First-principles data

compound	space group	case	functional	remark	result
GePdZr	Pnma	r2SCAN-relaxed structure, b < a < c	r2SCAN+SOC	its Fermi surface is small, so slight doping could change this greatly	ballistic conductance per area (across the (111) plane) 0.0452 ×10¹⁵ S/m²
SiF<sub>2</sub> adsorption complex on clean Cu(111)	-	molecular adsorbate, areal density 1.14 nm⁻²	rev-vdW-DF2	-	shortest bond from adsorbate Si to surface Cu 2.29 Å
aqueous-phase Si–F scission of Si(OH)<sub>3</sub>-F by NH<sub>3</sub>	-	3 extra explicit H2O, [etchant] = 1 M, associative pathway	PBE0-D3(BJ)/SMD//B3LYP-D4	this method missed its lab check	Gibbs energy barrier at 25 °C (largest rise from the reactants or any minimum reached first) 69.4 kJ/mol; log10 of the Eyring rate per bond in s⁻¹ (25 °C, 1 mol/L of etchant) 0.6
C<sub>6</sub>H<sub>5</sub>O<sub>2</sub>⁻ = C<sub>6</sub>H<sub>4</sub>O<sub>2</sub>²⁻ + H⁺ in water	-	ligand, in any protonation state: catecholate	PBE0-D3(BJ)/SMD//B3LYP-D4 with 12 explicit outer waters	the method's mean absolute error on like measurements is 1.6 log units	pKa at 25 °C 11.1
unpassivated, adsorbate-free Si(001) surface, 2×1	-	reaction GeH4(g) → GeH3* + H* (dissociative adsorption) at neighbouring atoms of two dimers in one row (bare Ge and bare Ge), surface supercell of 2.36 nm²	transition-state theory on HSE06-D3(BJ)//r2SCAN+rVV10	r2SCAN+rVV10 missed its lab check on barriers; a state with two lone dangling bonds may have a lower, spin-polarized form	log10 of the rate constant of crossing the barrier in s⁻¹ (from the adsorbed state, 800 °C) 9.0; log10 of the rate constant of crossing the barrier in s⁻¹ (from the adsorbed state, 1000 °C) 9.4
gas-phase dissociation InH2(OMe) → InH(OMe) + H	-	-	PBE0-D3(BJ)//ωB97X-D3(BJ)	not checked against measurements	bond dissociation energy at 0 K 2.81 eV
Al<sub>3</sub>N<sub>4</sub>Y	Cm	Fe<sub>Al</sub>, ordered-alloy cell, site 2a, N coordination number 4, mean interatomic distance to these N atoms 1.96 Å	hybrid DFT (HSE06)	this method missed its lab check on levels	zero phonon line (hole capture at charge -1) 2.31 eV; relaxation energy (hole capture at charge -1) 0.70 eV; mean phonon energy (hole capture at charge -1) 68 meV; lower bound on the Huang Rhys factor (hole capture at charge -1) 10.2; classical barrier to nonradiative capture (hole capture at charge -1) 0.93 eV; emission peak if radiative (hole capture at charge -1) 1.61 eV
N<sub>3</sub>Ta<sub>4</sub>	I4/mmm	Mo hopping between interstitial positions, ordered phase of the alloy	RPBE on r2SCAN geometries	not checked against measurements; a lower path may be missing	migration barrier (in all three dimensions) 2.37 eV; solution energy at the highest saddle (against bulk Mo) 10.26 eV